Simulation summary

[PBE linear response, Monte Carlo] MnNi3N (Pm-3m), transition: Curie: Curie temperature by linear response = 124 K